Simulation summary

transition-state theory on HSE06-D3(BJ)//r²SCAN+rVV10 with a ωB97M-V cluster correction predicts that the reaction Si3H8(g) → SiH(SiH3)2* + H* (dissociative adsorption) at two bonded surface atoms (bare Si and bare Si) on H-terminated Si(110) except at the reaction site (1.25 nm² surface cell) (remark: r2SCAN+rVV10 missed its lab check on barriers) has a common logarithm of the rate constant in s⁻¹ for the adsorbed reactant to cross the barrier at 800 °C of 10.4 and a common logarithm of the rate constant in s⁻¹ for the adsorbed reactant to cross the barrier at 1000 °C of 10.7.